Computed values

With DFT (r2SCAN), we obtain for YNi5Zn7 intermetallic [Imm2] an elastic constant C11 of 228 GPa, an elastic constant C12 of 84.7 GPa, an elastic constant C13 of 77.2 GPa, an elastic constant C22 of 260 GPa, an elastic constant C23 of 63.4 GPa and an elastic constant C33 of 253 GPa.

Calculations on Bi3Te4 [R-3m] with r2SCAN+rVV10 (remark: elastically unstable) yield an elastic constant C11 of 51.0 GPa, an elastic constant C12 of 47.4 GPa, an elastic constant C13 of 25.9 GPa, an elastic constant C33 of 36.1 GPa, an elastic constant C44 of 22.1 GPa and an elastic constant C14 of 10.6 GPa.

Calculations on LuMn2 intermetallic [Cmcm] with DFT (r2SCAN) yield an elastic constant C11 of 136 GPa, an elastic constant C12 of 22.8 GPa, an elastic constant C13 of 13.6 GPa, an elastic constant C22 of 129 GPa, an elastic constant C23 of 26.2 GPa and an elastic constant C33 of 144 GPa.

With DFT (r2SCAN), we obtain for Sc2Ni3Rh3 [Pmmm] an elastic constant C44 of 103 GPa, an elastic constant C55 of 97.4 GPa and an elastic constant C66 of 110 GPa.

Calculations on Ti4GaSi7 [I-4m2] with DFT (r2SCAN) yield an elastic constant C11 of 290 GPa, an elastic constant C12 of 111 GPa, an elastic constant C13 of 55.5 GPa, an elastic constant C33 of 223 GPa, an elastic constant C44 of 121 GPa and an elastic constant C66 of 151 GPa.

With r2SCAN+rVV10, we obtain for the terbium nickel bromide Tb6NiBr10 [P-1] an elastic constant C44 of 14.3 GPa, an elastic constant C55 of 13.2 GPa, an elastic constant C66 of 13.7 GPa, an elastic constant C14 of 1.0 GPa, an elastic constant C15 of 0.7 GPa and an elastic constant C16 of -0.7 GPa.

Calculations on Fe2La2Si2N [C2/m] with DFT (r2SCAN) yield an elastic constant C46 of 9.8 GPa.

With DFT (r2SCAN), we obtain for WNi3Rh intermetallic [P21/m] an elastic constant C11 of 418 GPa, an elastic constant C12 of 186 GPa, an elastic constant C13 of 208 GPa, an elastic constant C22 of 453 GPa, an elastic constant C23 of 175 GPa and an elastic constant C33 of 404 GPa.

Calculations on the strontium zinc titanium oxide Sr4ZnTi3O12 [Im-3m] with DFT (r2SCAN) yield an elastic constant C11 of 280 GPa, an elastic constant C12 of 95.6 GPa and an elastic constant C44 of 87.5 GPa.

Calculations on La2RhIr3Ga4 [P-4m2] with DFT (r2SCAN) yield an elastic constant C11 of 198 GPa, an elastic constant C12 of 102 GPa, an elastic constant C13 of 117 GPa, an elastic constant C33 of 200 GPa, an elastic constant C44 of 35.4 GPa and an elastic constant C66 of 35.8 GPa.

Calculations on Fe(H2PO4)2·2H2O [P21/c] with r2SCAN+U+rVV10 yield an elastic constant C46 of -4.1 GPa.

With r2SCAN+rVV10, we obtain for the rubidium strontium vanadium sulfide RbSrVS4 [P21/m] an elastic constant C44 of 10.4 GPa, an elastic constant C55 of 12.9 GPa, an elastic constant C66 of 4.2 GPa, an elastic constant C15 of -12.2 GPa, an elastic constant C25 of -0.3 GPa and an elastic constant C35 of 1.5 GPa.

Calculations on Hf2Rh3Sn2 [R3m] with DFT (r2SCAN) yield an elastic constant C11 of 257 GPa, an elastic constant C12 of 140 GPa, an elastic constant C13 of 118 GPa, an elastic constant C33 of 262 GPa, an elastic constant C44 of 60.2 GPa and an elastic constant C14 of -16.6 GPa.

With DFT (r2SCAN), we obtain for AgSeO4 [P-1] an elastic constant C45 of 8.4 GPa, an elastic constant C46 of -13.7 GPa and an elastic constant C56 of -8.5 GPa.

With r2SCAN+rVV10, we obtain for C11H10N2O2S2 [P-1] an elastic constant C11 of 18.8 GPa, an elastic constant C12 of 8.5 GPa, an elastic constant C13 of 11.4 GPa, an elastic constant C22 of 25.8 GPa, an elastic constant C23 of 11.2 GPa and an elastic constant C33 of 23.3 GPa.

Calculations on PtAgAu4 intermetallic [Cmmm] with DFT (r2SCAN) yield an elastic constant C44 of 49.6 GPa, an elastic constant C55 of 27.0 GPa and an elastic constant C66 of 46.8 GPa.